First-principles data

h-boron nitride in P6_3/mmc, pair made of a substitutional O impurity at the N site and a substitutional Mg impurity at the B site, at the measured lattice, charge +1, spin 1/2, about Cs symmetry, nucleus: N with 3 B at 1.44 to 1.45 Å, 2.43 Å from the atom with the most spin, mean of 2 alike, the lower in isotropic coupling's size of 2 such; DD-PBE0 on HSE06 geometries (remark: the sign means little, as η is near 1); C_Q(¹⁴N) 0.17 MHz
wurtzite gallium nitride in P6_3mc, substitutional Cr impurity at the Ga site, charge -1, spin 2, about C3v symmetry, nucleus: N with 3 Ga at 1.89 to 1.91 Å and 1 Cr at 2.10 Å, 2.1 Å from the atom with the most spin, mean of 3 alike; r2SCAN on HSE06 geometries; C_Q(¹⁴N) -1.59 MHz; spin density integrated over the atom's Voronoi cell 0.051 electrons